Q: What does r2SCAN give for an O atom (neighbours Ga at 1.82 Å (which has 4 O), Ga at 1.86 Å (3 O), Zn at 1.95 Å (3 O); 2.93 Å from the defect) at an O vacancy (charge 0; the missing O was bonded to 3 Ga; nearest metals Ga at 1.4 Å, Ga at 1.6 Å, Ga at 2.6 Å, Ga at 3.3 Å and Ga at 3.3 Å) in gallium zinc oxide (amorphous, 5 Ga per 1 Zn) (remark: not checked against measurements; a learned potential made the glass; includes a lasting rearrangement of the glass; with the core hole its sign may differ)?
A: The initial-state O 1s core-level binding energy shift relative to the O average in the defect-free film is -0.21 eV and the initial-state chemical shift of the O 1s XPS binding energy from the same atom's defect-free value is -0.41 eV.